First-principles data

At the optB88-vdW level, B2 IrAl (Pm-3m) (+1.5% (111) biaxial strain) shows a volume of 14.2 Å³/atom.